First-principles data

Q: What does r²SCAN with HSE06's shift give for Si72H28 glass (mass density 2.260 g cm⁻³) (remark: a learned potential made the glass; this method failed a lab check: refractive index)?
A: The refractive index at 633 nm is 3.943.

Task: estimate the r²SCAN with HSE06's shift result for Ag13As39Se48 glass (at.%) (remark: a learned potential made the glass).
Answer: refractive index at 1550 nm 3.430

Task: estimate the r2SCAN result for (HfO2)0.441(TiO2)0.429(Al2O3)0.13 glass (remark: a learned potential made the glass).
Answer: ε_s 19.6

Q: What does r²SCAN with HSE06's shift give for Ge33Si34Te33 glass (at.%) (remark: a learned potential made the glass)?
A: The refractive index at 1550 nm is 4.220.

Q: What does r2SCAN give for As40Sb23Se37 glass (at.%) (remark: a learned potential made the glass)?
A: The ε_s is 20.4.

Task: estimate the r2SCAN result for (B2O3)0.255(SiO2)0.372(BaO)0.248(P2O5)0.124 glass (remark: a learned potential made the glass).
Answer: ε_s 6.14

Q: What does r2SCAN give for amorphous Y50Hf30Al20 oxide (remark: a learned potential made the glass)?
A: The ε_s is 18.2.

Task: estimate the r²SCAN with HSE06's shift result for (SiO2)0.688(MgO)0.271(La2O3)0.042 glass (remark: a learned potential made the glass).
Answer: refractive index at 633 nm 1.581